formula, case, method, remark, stable charge state for EF from EV to EC in GaN [e]
a Ga dangling bond (backed by three N) with added OH near the interface of SiO2 on the polar faces of GaN, "0.6 Å into the GaN from interface 1, the Ga face, (0001), of GaN against SiO2", r²SCAN, one site in one model; shallow levels aren't counted; a lower structure may be missing; the passivant also bonds to other atoms, 0.00